DFT results

## bare Cu(100), tricarbonyl(trimethylenemethane)ruthenium adsorbed, 1.01 nm² cell
RPBE//r2SCAN+rVV10 results
remark: not checked against measurements; the adsorbed molecule has a nearly broken bond
adsorption energy of the intact molecule, negative when bound: 0.77 eV